DFT results

r²SCAN+rVV10 gives FeNiSi [Pnma] a mean energy of a set of vacancies of 1.52 eV.

DFT-r2SCAN gives MgSi [P21/m] a mean energy of a set of vacancies of 0.90 eV.

DFT-r2SCAN gives Ca2LaGe4 [Immm] a mean energy of a set of vacancies of 0.65 eV.

DFT-r2SCAN gives Cu24Al5 [I-43m] a mean energy of a set of vacancies of 0.43 eV.

DFT-r2SCAN gives Ta5Ru [C2/m] a mean energy of a set of vacancies of 2.89 eV.

DFT-r2SCAN gives Co2Ni5 [C2/c] a mean energy of a set of vacancies of 1.51 eV.

DFT-r2SCAN gives FeCo7 [Fm-3m] a mean energy of a set of vacancies of 1.85 eV.

DFT-r2SCAN predicts that MnFe3In2 [Cmmm] has a mean energy of a set of vacancies of 0.67 eV.

DFT-r2SCAN gives MnFe4In [P-1] a mean energy of a set of vacancies of 1.40 eV.

DFT-r2SCAN predicts that Y2MnCo2 [Immm] has a mean energy of a set of vacancies of 1.55 eV.

DFT-r2SCAN gives Y5Si4 [P41212] a mean energy of a set of vacancies of 1.19 eV.

DFT-PBEsol predicts that D022 NbPd3 [I4/mmm] has a mean energy of a set of vacancies of 1.83 eV.

DFT-r2SCAN gives Fe6Ga2Al [C2/m] a mean energy of a set of vacancies of 1.44 eV.

DFT-r2SCAN gives Co2Al5 [P63/mmc] a mean energy of a set of vacancies of 1.22 eV.

DFT-r2SCAN gives Rh [Fm-3m] a mean energy of a set of vacancies of 1.78 eV.

DFT-r2SCAN predicts that Ba2Mg6Si3 [P-62m] has a mean energy of a set of vacancies of 1.35 eV.

DFT-r2SCAN gives Dy2MgCo2 [Immm] a mean energy of a set of vacancies of 1.81 eV.

DFT-r2SCAN gives LuSi [Cmcm] a mean energy of a set of vacancies of 2.14 eV.

DFT-r2SCAN predicts that BaNiSi2 [Pmmn] has a mean energy of a set of vacancies of 1.57 eV.

DFT-PBEsol predicts that ZrNiSi2 [Cmcm] has a mean energy of a set of vacancies of 1.25 eV.

DFT-r2SCAN predicts that Pd2Ag3 [R-3m] has a mean energy of a set of vacancies of 1.08 eV.

DFT-r2SCAN gives Ba3CuGa2 [C2/c] a mean energy of a set of vacancies of 0.98 eV.

DFT-r2SCAN gives CsCl-type YMg a mean energy of a set of vacancies of 1.65 eV.

DFT-r2SCAN gives LaIr2Al9 [I41/amd] a mean energy of a set of vacancies of 0.92 eV.

DFT (LDA) gives Sc4Mg3Cu [P4/mmm] a mean energy of a set of vacancies of 1.53 eV.

DFT-r2SCAN gives Ti2VPd [Fm-3m] a mean energy of a set of vacancies of 1.09 eV.

DFT-r2SCAN predicts that Hf2NbMn3 [Amm2] has a mean energy of a set of vacancies of 2.46 eV.

DFT-PBEsol predicts that BaAl4 [I4/mmm] has a mean energy of a set of vacancies of 1.39 eV.

DFT-r2SCAN gives 3R-CaSi2 [R-3m] a mean energy of a set of vacancies of 2.16 eV.

DFT-r2SCAN predicts that filled skutterudite LaRu4Sb12 has a mean energy of a set of vacancies of 2.21 eV.

DFT-r2SCAN predicts that ScMn2Al5 [I4/mmm] has a mean energy of a set of vacancies of 1.49 eV.

DFT-r2SCAN predicts that WAlSi [P3212] has a mean energy of a set of vacancies of 2.49 eV.